First-principles data

With r2SCAN, we obtain for ZnSnP2 (zinc tin diphosphide) in No. 115 an ε∞ (r2SCAN) of 10.66. When ZnSnP2 (disordered zincblende, F-43m) is measured, the electronic permittivity is 8.3 (300 K).